Calculated properties

oxygen vacancy (V_O) in amorphous indium zinc oxide with In:Zn = 1:2, 156-atom model no. 5 / HISS (remark: a learned potential made the glass; not checked against measurements; corrected for the glass's own relaxation) / long-range migration enthalpy Em from the ground-state site, q = +2: 1.83 eV
H_i in amorphous SnO₂, mean value over samples / HSE (remark: a learned potential made the glass; the activation energy is too high, to judge by measurements on In-Ga-Zn oxides) / long-range migration enthalpy Em from the ground-state site, q = +1: 1.32 eV
amorphous indium tin oxide (In:Sn = 5:1 in atomic ratio) with interstitial hydrogen, 155-atom model no. 4 / DD-PBE0 (remark: a learned potential made the glass; the activation energy is too high, to judge by measurements on In-Ga-Zn oxides) / long-range migration enthalpy Em from the ground-state site, q = +1: 1.52 eV
interstitial H in amorphous In2O3 (in cells of 150 atoms), 150-atom model no. 6 / DD-PBE0 (remark: a learned potential made the glass; the activation energy is too high, to judge by measurements on In-Ga-Zn oxides) / long-range migration enthalpy Em from the ground-state site, q = +1: 1.53 eV
interstitial H in amorphous In-Ga-Sn oxide (In:Ga:Sn = 4:1:1), 155-atom sample no. 2 / HSE (remark: a learned potential made the glass; the activation energy is too high, to judge by measurements on In-Ga-Zn oxides) / long-range migration enthalpy Em from the ground-state site, q = +1: 1.26 eV
hydrogen interstitial (H_i) in a-In-Sn-Zn-O with In:Sn:Zn = 1:1:1, 150-atom model no. 2 / DD-PBE0 (remark: a learned potential made the glass; the activation energy is too high, to judge by measurements on In-Ga-Zn oxides) / long-range migration enthalpy Em from the ground-state site, q = +1: 1.53 eV
an O vacancy in amorphous In-Ga oxide (In:Ga = 1:2), 180-atom sample no. 4 / HSE (remark: a learned potential made the glass; not checked against measurements; corrected for the glass's own relaxation) / long-range migration enthalpy Em from the ground-state site, q = +2: 1.54 eV